Computed values

crystal & symmetry & method & remark & enthalpy of formation [eV atom⁻¹] \\
\hline
ScNbCo$_{2}$ & P4/mmm & GGA-PBEsol & - & -0.22 \\
ZrSn3O8 & I-42m & MS2 & doubtful: it includes the strain energy of another functional's geometry & -2.11 \\
ordered Mg$_{2}$PtIn$_{0.5}$Al$_{0.5}$ & P$\bar{6}$m2 & HSE & doubtful: it includes the strain energy of another functional's geometry & -0.70 \\
BaLaCuS$_{3}$ & P2$_{1}$/m & r²SCAN & - & -1.97 \\